DFT results

Task: estimate the r²SCAN result for an O-vacancy defect near the HfO2(100) (orthorhombic)/SiO2 (amorphous) interface (z = 5.9 Å into a-SiO2 (z = 0 at interface 2), bonding neighbors: 2 Si) (remark: one site in one model; a metastable level in HSE06; the same calculation in HSE06 missed its lab check).
Answer: defect charge transition energy (+2/+1) above the valence band edge of orthorhombic HfO2 1.50 eV and defect charge transition energy (+1/0) above the valence band edge of orthorhombic HfO2 0.05 eV